Calculated properties

With r2SCAN meta-GGA, we obtain for Sc3MgRh4 in R-3m an EFG tensor eigenvalue Vzz for Mg of -0.03 ×10²¹ V/m². With r2SCAN meta-GGA, we obtain for V3WMo8 in Immm an interband imaginary permittivity ε″ at 0.5 eV of 29, an interband imaginary permittivity ε″ at 0.75 eV of 28, an interband imaginary permittivity ε″ at 1 eV of 41, an interband imaginary permittivity ε″ at 1.25 eV of 39, an interband imaginary permittivity ε″ at 1.5 eV of 33 and an interband imaginary permittivity ε″ at 2 eV of 26. Calculations on BiNiO4 in I4_1md with r2SCAN+U yield a spontaneous magnetization of 0.17 T. Calculations on SrGdCuTe2S in Cmcm with r2SCAN+rVV10 yield an average electron effective mass of 0.49 m₀. With r2SCAN+rVV10 shifted to the HSE06 gap, we obtain for K2Tl3InCl6 in C2/m a refractive index n at 27° from [100] (λ = 589 nm) of 2.03, a n (E ∥ b, λ = 589 nm) of 2.04 and a refractive index at 589 nm at 13° to the c axis of 2.04. Calculations on YMnCoC2 in I-4m2 with r2SCAN meta-GGA (remark: metallic, and in good metals electrons carry most of the heat) yield a Pugh ratio (K/G) of 2.54, a longitudinal sound velocity vL of 6.14 km s⁻¹, a transverse wave speed cT of 3.12 km s⁻¹, an average speed of sound of 3.50 km s⁻¹, a Debye temperature (ΘD) of 462 K and a κph,min of 1.4 W/(m·K). Calculations on CaLaIrO6 in P-31c with r2SCAN meta-GGA yield a mean atoms-in-molecules (AIM) charge on Ca of 1.59 e, a mean atoms-in-molecules (AIM) charge on La of 2.26 e, a mean atoms-in-molecules (AIM) charge on Ir of 2.46 e and a mean atoms-in-molecules (AIM) charge on O of -1.05 e. Calculations on NiIr3 in Pmmm with r2SCAN meta-GGA yield a mean Bader basin volume V_Bader of Ni of 9.7 Å3 and a mean Bader basin volume V_Bader of Ir of 14.6 Å3.